DFT results

Q: What does Boltzmann equation in r²SCAN+U give for alpha-manganese tetrafluoride (temperature: 300)?
A: The ratio of maximum to minimum directional lattice thermal conductivity at room temperature from the Boltzmann transport equation with r2SCAN+U is 3.41, the mean relative phonon linewidth at room temperature (BTE, r2SCAN+U) is 2.1 % and the coherence fraction κ_C/κ_L at room temperature (r2SCAN+U, BTE) is 16 %.